DFT results

LuTaSe₄ (P2/c), under uniaxial strain of -3% in the [010] direction, other dimensions fixed by r2SCAN meta-GGA → softest optical mode frequency at q = 0 (negative if unstable) 54.44 cm-1
CS₁₄ (R-3m), at a pressure of 1.5 GPa by SevenNet-0+D3(BJ) (machine-learned potential) → softest optical mode frequency at q = 0 (negative if unstable) 28.81 cm-1